First-principles data

optB88-vdW//rev-vdW-DF2 run on dissociation of adsorbed HCHO into adsorbed HCO and H on CH2CHCHCH2-precovered Ru(0001) (2.0 CH2CHCHCH2 per nm²), A = 1.02 nm² (remark: the same calculation in rev-vdW-DF2 missed its lab check on clean surfaces' barriers) finished: activation barrier from the adsorbed reactant = 0.30 eV, energy of the transition state less that on the clean surface, both relative to the gas = -0.02 eV
optB88-vdW//rev-vdW-DF2 run on MoO(OH)I2(ads) → MoOI2(ads) + OH(ads) on Mo(111) (remark: the same calculation in rev-vdW-DF2 missed its lab check) finished: activation barrier from the adsorbed reactant = 0.32 eV
RPBE//rev-vdW-DF2 run on the reaction CCCHCO* → CCHCC* + O* on Ir(100) finished: activation barrier from the adsorbed reactant = 1.48 eV
optB88-vdW//rev-vdW-DF2 run on dissociation of H from adsorbed BH2OC(CF3)(CHC(CF3)(O)), leaving BHOC(CF3)(CHC(CF3)(O))* with H* also adsorbed, at Rh(211) (remark: the same calculation in rev-vdW-DF2 missed its lab check; a lower, chelated state may have been missed) finished: activation barrier from the adsorbed reactant = 0.23 eV